crystal	symmetry	system	functional	calculated widest gap near the Fermi level [eV]	calculated gap between filled and empty levels [eV]
AlB3P4	R3m	N substituting for P (site 3 of 4), 1 in 16	mBEEF	0.742	0.742